ordered Zr0.5Ti0.5O2 in #65, (001)-plane biaxial strain: +1.2%; rigid-ion Morse (force field); strain energy per atom 4.740 meV/atom; mean in-plane stress σ_∥ (positive = tensile) 5.354 GPa
Ga4SbAs3 in P-43m; CHGNet 0.3.0 (machine-learned potential); elastic constant C11 36.55 GPa; elastic constant C12 30.92 GPa; elastic constant C44 -1.08 GPa
Cu6InSn in #123; DFT (PBEsol) (remark: doubtful); DOS within ~0.2 eV of E_F 0.308 states/eV per atom
ScGaMgO4 in #160; MACE-MPA-0 (machine-learned potential) (remark: without LO-TO splitting); highest phonon wavenumber at q = 0 (without LO–TO splitting) 618 cm^-1